the insertion reaction of SiH2 with the Cl2HSi-Cl bond was studied in CCSD(T) at the basis limit, where its complex binding energy equals 23.79 kJ/mol, its barrier to insertion equals -11.94 kJ/mol and its net energy change from reactants to products equals -211.13 kJ/mol.
Within CCSD(T) at the basis limit, the insertion of GaCl into H3Si-AsH2 is found to have a complex binding energy of 14.76 kJ/mol, a barrier to insertion of 134.60 kJ/mol and a net energy change from reactants to products of -36.97 kJ/mol.